Calculated properties

| formula | symmetry | method | result | experiment |
|---|---|---|---|---|
| Pd6Zn3In | #11 | r²SCAN | density 10.64 g/cm³; energy above competing phases 24 meV/atom; cohesive energy 3.69 eV/atom; states at Fermi level 0.28 per eV per atom | - |
| RbNi2Al9 | #191 | r²SCAN | density 3.46 g/cm³; energy above competing phases -19 meV/atom; cohesive energy 3.83 eV/atom; states at Fermi level 0.23 per eV per atom | - |
| Ga2AlAsTe2Se | #8 | r2SCAN+rVV10 | density 5.10 g/cm³; cohesive energy 3.43 eV/atom; states at Fermi level 0.043 per eV per atom | - |
| Ni2Rh13 | #2 | r²SCAN | density 12.03 g/cm³; energy above competing phases 24 meV/atom; cohesive energy 5.31 eV/atom; states at Fermi level 1.26 per eV per atom | - |
| Gd11ScAl20O48 | #22 | r²SCAN | density 5.82 g/cm³; energy above competing phases 5 meV/atom; cohesive energy 6.72 eV/atom | - |
| Co5Al | #189 | r²SCAN | density 8.05 g/cm³; energy above competing phases 106 meV/atom; cohesive energy 4.59 eV/atom; states at Fermi level 0.53 per eV per atom | - |
| Ba2NF | #166 | r²SCAN | density 5.57 g/cm³; energy above competing phases -3 meV/atom; cohesive energy 4.40 eV/atom | - |
| Sc5Sb2Te2 | #64 | r2SCAN+rVV10 | density 5.70 g/cm³; energy above competing phases 84 meV/atom; cohesive energy 4.62 eV/atom; states at Fermi level 0.84 per eV per atom | - |
| TaNi2Al5 | #139 | r²SCAN | density 6.55 g/cm³; energy above competing phases 48 meV/atom; cohesive energy 4.90 eV/atom; states at Fermi level 0.29 per eV per atom | - |
| ScVSi | P4/nmm | r²SCAN | density 4.14 g/cm³; energy above competing phases 2 meV/atom; cohesive energy 5.14 eV/atom; states at Fermi level 0.50 per eV per atom | - |
| 1T'-tantalum(IV) telluride | #12 | r2SCAN+rVV10 | density 9.01 g/cm³; energy above competing phases -42 meV/atom; cohesive energy 4.82 eV/atom; states at Fermi level 0.34 per eV per atom | density 9.4 g/cm³ |
| TiW7Si16O48 | #5 | r2SCAN+U | density 4.80 g/cm³; energy above competing phases 77 meV/atom | - |
| MnVO4 | C2/c | r²SCAN | density 3.90 g/cm³; energy above competing phases 8 meV/atom; cohesive energy 5.55 eV/atom | - |
| m-lithium zirconium oxide | - | r2SCAN+rVV10 | density 4.24 g/cm³; energy above competing phases -24 meV/atom; cohesive energy 5.95 eV/atom | density 4.15 g/cm³ (298 K, theoretical density) |
| NaScGe2O6 | C2/c | r²SCAN | density 4.13 g/cm³; energy above competing phases -29 meV/atom; cohesive energy 5.42 eV/atom | - |
| ScTi2Sn | #63 | r2SCAN+rVV10 | density 5.48 g/cm³; energy above competing phases 77 meV/atom; cohesive energy 4.76 eV/atom; states at Fermi level 0.68 per eV per atom | - |
| Y5Pt3 | #193 | r2SCAN+rVV10 | density 9.07 g/cm³; energy above competing phases 35 meV/atom; cohesive energy 6.04 eV/atom; states at Fermi level 0.89 per eV per atom | - |
| La5YS8 | #82 | r2SCAN+rVV10 | density 5.33 g/cm³; energy above competing phases 51 meV/atom; cohesive energy 6.04 eV/atom; states at Fermi level 0.87 per eV per atom | - |
| Sc6Cu2Ga | #71 | r²SCAN | density 4.24 g/cm³; energy above competing phases 37 meV/atom; cohesive energy 4.15 eV/atom; states at Fermi level 0.83 per eV per atom | - |
| BaZn2O3 | #63 | r²SCAN | density 6.54 g/cm³; energy above competing phases 47 meV/atom; cohesive energy 4.24 eV/atom | - |
| Nd2InTe | #63 | r²SCAN | density 6.99 g/cm³; energy above competing phases -13 meV/atom; states at Fermi level 0.50 per eV per atom | - |
| YCuAl2 | #166 | r²SCAN | density 4.79 g/cm³; energy above competing phases 19 meV/atom; cohesive energy 4.30 eV/atom; states at Fermi level 0.53 per eV per atom | - |
| Ti5O | C2/c | r²SCAN | density 4.75 g/cm³; energy above competing phases 12 meV/atom; cohesive energy 5.39 eV/atom; states at Fermi level 0.64 per eV per atom | - |
| NbMnP | Pnma | r²SCAN | density 7.34 g/cm³; energy above competing phases -68 meV/atom; cohesive energy 5.21 eV/atom; states at Fermi level 0.51 per eV per atom | - |